First-principles data

AlGa2Li3O6 (space group No. 12), (100) surface plane, 8.6 Å thick
functional: DFT-LDA
electron affinity: 3.4 eV

AlKF4 (space group No. 119), (100) surface plane, 14.6 Å thick
functional: DFT (PBEsol)
electron affinity: 2.6 eV

Al2O3 (space group No. 58), (010) surface plane, 14.6 Å thick
functional: r2SCAN meta-GGA
electron affinity: 4.1 eV
measured: Al2O3 (phase not stated): electron affinity = 1 eV

GeSi2 (space group No. 119), (100) surface plane, slab thickness 7.9 Å, H-passivated
functional: DFT (PBE)
electron affinity: 3.5 eV